We ran PBEsol on hexagonal Al2HfPd4Ti (space group P-6m2) and found that its computed energy gap is 0.00 eV.